[rVV10] triclinic C2H18CdN2O12S2 (P-1, triclinic), +0.8% biaxial strain parallel to (001) (remark: doubtful): mh* (harmonic average over directions) = 4.149 mₑ
[BEEF-vdW] C5As4 (R3c): mh* (harmonic average over directions) = 1.581 mₑ